DFT results

hexagonal SrNi3Zn2 [P6/mmm]; DFT-r2SCAN; ε2^inter(0.5 eV) 30; ε2^inter(0.75 eV) 37; ε2^inter(1 eV) 33; ε2^inter(1.25 eV) 37; ε2^inter(1.5 eV) 24; ε2^inter(2 eV) 12
cubic ScAgAuZn [F-43m]; DFT-r2SCAN; ε2^inter(3 eV) 8.7; ε2^inter(5 eV) 9.9